Simulation summary

Ni3Ti-type TiPt3, molybdenum at the titanium position (MoTi) (site 1 of 2), 1/8 substitution
functional: MS-PBEl
remark: doubtful: it includes the strain energy of another functional's geometry
substitution energy: 2.86 eV